Compound	Space group	Method	Result	experiment
RaAcPtAu3	P3m1	PBEsol with the coupling to phonons	γ 7.37 mJ/(mol K²)	-
Li2CuGe	Fm-3m	r²SCAN	formation enthalpy -0.12 eV per atom	-
AgSbCl6	R-3	r2SCAN+rVV10, averaged at 300 K	average hole effective mass 5.41 mₑ	-
HfPb	Fm-3m	r2SCAN+rVV10	magnetic moment per atom 0.00 μB/atom	-
Ti2Ga3	P4/m	r²SCAN	r2SCAN electron-phonon resistivity at 300 K in the lowest-resistivity direction 22.44 μΩ cm; resistivity anisotropy ρ_max/ρ_min (r2SCAN) 1.93; ρph(77 K) from Ziman's formula with r2SCAN 3.13 μΩ cm; phonon-limited (1/ρ)(dρ/dT) at T = 300 K from r2SCAN 0.382 % per K; Drude mean free time of electrons at 300 K from the r2SCAN functional 13.6 fs; plasma energy ħω_p (r2SCAN) 3.66 eV	-
PtSi2As2	Cc	r²SCAN	density ρ 7.06 g cm⁻³; cohesion energy 4.52 eV per atom; density of states at the Fermi level 0.012 per eV per atom	-
TlSCl7	P3	r²SCAN	magnetic moment per atom 0.00 μB/atom	-
LiAuBi	F-43m	r²SCAN	minimum plasma energy over polarizations 5.77 eV; fraction of incident solar radiation absorbed by a flat surface 42 %; plasmonic quality factor −ε1/ε2 at 633 nm 0.00; reflectivity R(λ = 633 nm) 44 %; visible light transmittance of a film 10 nm thick 44 %	-
NiO2	Pnnm	r2SCAN+rVV10	magnetic moment per atom 0.00 μB/atom	-
AgNbCl6	P312	HSE	calculated Eg^dir 2.40 eV	-
disodium disilicate	R32	r²SCAN	density ρ 2.37 g cm⁻³; energy relative to the most stable decomposition products 67 meV atom⁻¹; cohesion energy 5.52 eV per atom	Na2Si2O5 (β, P21/c): density = 2.567 g/cm³ (X-ray density, X-ray diffraction)
RbCu4Se3	P4/mmm	r²SCAN	formation enthalpy -0.45 eV per atom	-
gold(III) phosphate	C2/c	vdW-DF3-opt2	volume 13.9 Å3/atom	-
SrCaCu2	P63mc	r²SCAN	width of the hyperbolic energy window 0.00 eV; CIE 1976 a,b chroma 20; L* colour parameter 86; CIE a* -1; color coordinate b* 20; minimum plasma energy over polarizations 4.15 eV	-
Li3PO2S2	P21	HSE	calculated Eg^dir 4.87 eV	-
NaY2Po3	P-3m1	PBEsol with the coupling to phonons	γ 5.83 mJ/(mol K²)	-